Ti2Ni4CdGa (P4/mmm, No. 123)
functional: PET-OMat-S (machine-learned potential)
polycrystalline shear modulus in the Voigt-Reuss-Hill approximation: 36.60 GPa
modulus of elasticity (Hill average): 101.1 GPa
elastic constant C11: 198.5 GPa
elastic constant C12: 106.4 GPa
elastic constant C13: 129.2 GPa
elastic constant C33: 156.4 GPa

NiAg (Pmma, No. 51)
functional: MACE-MPA-0 (machine-learned potential)
polycrystalline shear modulus in the Voigt-Reuss-Hill approximation: 32.12 GPa
modulus of elasticity (Hill average): 88.12 GPa
Poisson's ratio (Voigt–Reuss–Hill average): 0.372
polycrystalline longitudinal sound velocity: 4.054 km s⁻¹
polycrystalline transverse sound velocity: 1.832 km s⁻¹
ΘD (elastic): 252.5 K

Ca2ScCu4Ge3 (P-4m2, No. 115)
functional: MACE-MPA-0 (machine-learned potential)
polycrystalline shear modulus in the Voigt-Reuss-Hill approximation: 32.34 GPa
modulus of elasticity (Hill average): 83.85 GPa
elastic constant C11: 111.3 GPa
elastic constant C12: 41.45 GPa
elastic constant C13: 51.65 GPa
elastic constant C33: 106.2 GPa

Rh10HfGe5 (Pm, No. 6)
functional: PET-OMAD-S (machine-learned potential)
polycrystalline shear modulus in the Voigt-Reuss-Hill approximation: 68.18 GPa
modulus of elasticity (Hill average): 183.4 GPa
Poisson's ratio (Voigt–Reuss–Hill average): 0.345
polycrystalline longitudinal sound velocity: 4.979 km s⁻¹
polycrystalline transverse sound velocity: 2.424 km s⁻¹
ΘD (elastic): 336.0 K

Cd4S2SeTe (P-4m2, No. 115)
functional: r2SCAN
polycrystalline shear modulus in the Voigt-Reuss-Hill approximation: 15.46 GPa
modulus of elasticity (Hill average): 42.25 GPa
elastic constant C11: 80.98 GPa
elastic constant C12: 32.64 GPa
elastic constant C13: 46.49 GPa

Sn4CGe3 (P3m1, No. 156)
functional: GFN1-xTB (tight binding)
polycrystalline shear modulus in the Voigt-Reuss-Hill approximation: 8.44 GPa
modulus of elasticity (Hill average): 24.33 GPa
elastic constant C11: 72.24 GPa
elastic constant C12: 66.36 GPa
elastic constant C13: 59.61 GPa
elastic constant C33: 130.1 GPa

RuNi6Pd2 (Immm, No. 71)
functional: PET-OMat-S (machine-learned potential)
polycrystalline shear modulus in the Voigt-Reuss-Hill approximation: 79.72 GPa
modulus of elasticity (Hill average): 208.0 GPa
Poisson's ratio (Voigt–Reuss–Hill average): 0.304
polycrystalline longitudinal sound velocity: 5.317 km s⁻¹
polycrystalline transverse sound velocity: 2.819 km s⁻¹
ΘD (elastic): 406.9 K

Sn3Cd3STe5 (Cm)
functional: PET-OMAD-S (machine-learned potential)
polycrystalline shear modulus in the Voigt-Reuss-Hill approximation: 19.95 GPa
modulus of elasticity (Hill average): 51.93 GPa
Poisson's ratio (Voigt–Reuss–Hill average): 0.301
polycrystalline longitudinal sound velocity: 3.216 km s⁻¹
polycrystalline transverse sound velocity: 1.715 km s⁻¹
ΘD (elastic): 188.3 K